{"formula": "F6 O4 Pb1 Zr3", "sg": "Fm-3m", "case": "neutral vacancy on the zirconium sublattice (V_Zr), 28-atom simulation cell, with respect to the elemental phases", "xc": "SevenNet-l3i5 (machine-learned potential)", "formation enthalpy [eV]": 15.48}
{"formula": "LaTiSi2", "sg": "Pmn21", "case": "(110) surface, 10.1 Å film", "xc": "PBE", "workfunction [eV]": 2.94}
{"formula": "As1 Nb2 P1", "sg": "Imm2", "case": "(010) facet, 5.1 Å thick", "xc": "r2SCAN", "average DOS within approximately ±0.2 eV of the Fermi level [states/eV per atom]": 0.915}
{"formula": "S1 Se1 Te4 Y4", "sg": "Imm2", "case": "substitutional iodine on the tellurium site (I_Te) (site 1 of 2), 1 of 12 replaced", "xc": "r2SCAN", "substitution energy [eV]": 0.31}
{"formula": "Mo2 S7 Se1 W2", "sg": "Pm", "xc": "PBE+D3(BJ)", "average volume per atom [A^3/atom]": 17.6}
{"formula": "CdZnTe2", "sg": "P3m1", "case": "Bi substituting for Cd (site 1 of 3), 1 in 9", "xc": "PBE", "remark": "doubtful", "substitution energy [eV]": 1.98}
{"formula": "θ-Al2O3", "sg": "C2/m", "case": "substitutional gallium on the aluminum site (Ga_Al) (4-fold site), 1 of 12 replaced", "xc": "PET-OMat-S (machine-learned potential)", "substitution energy [eV]": 2.95}
{"formula": "Pd3PtSe8", "sg": "R-3", "xc": "r2SCAN", "average DOS within approximately ±0.4 eV of the Fermi level [states/eV per atom]": 0.560}
{"formula": "Al1 N3 Sc2", "sg": "Immm", "xc": "PBE", "formation enthalpy [eV per atom]": -1.57}
{"formula": "ZrSnS3Se", "sg": "P3m1", "xc": "r2SCAN+D3(BJ)", "unit-cell edge length a [angstrom]": 3.695, "c [angstrom]": 12.02}
{"formula": "Zn2SeTe", "sg": "Pmn21", "case": "(100) surface, 8.3 Å film", "xc": "HSE06@PBE", "electron affinity (EA) [eV]": 3.11}
{"formula": "Al1 Ga1 N3 Sc1", "sg": "Imm2", "case": "(010) facet, 4.4 Å thick", "xc": "HSEsol", "electron affinity (EA) [eV]": 2.14}
{"formula": "Hf1 O6 Sr2 Zr1", "sg": "I4/m", "case": "substitutional lanthanum on the strontium site (La_Sr), 1 of 8 replaced", "xc": "PET-OMat-S (machine-learned potential)", "substitution energy [eV]": -0.65}
{"formula": "S1 Se3 Ta2", "sg": "P3m1", "xc": "r2SCAN", "average DOS within approximately ±0.4 eV of the Fermi level [states/eV per atom]": 0.451}
{"formula": "SnSi3Ge4", "sg": "P3m1", "case": "neutral Si vacancy (site 1 of 3), 32-atom cell", "xc": "LDA", "average DOS within approximately ±0.4 eV of the Fermi level [states/eV per atom]": 0.163}
{"formula": "As1 Ga1 In1 P1", "sg": "Cm", "case": "(010) facet, 6.2 Å thick", "xc": "PBE+D3", "theoretical E_gap [eV]": 1.05}